DFT results

- rhombohedral Rb₂TlScF₆ [R3̄, no. 148]: DFT-r2SCAN Rb 4p orbital occupancy per atom 6.0, occupied Rb 4p band centre relative to the VBM -8.50 eV, Tl 6s orbital occupancy per atom 1.8, occupied Tl 6s band centre relative to the VBM -1.88 eV, Tl 6p orbital occupancy per atom 0.4, occupied Tl 6p band centre relative to the VBM -3.18 eV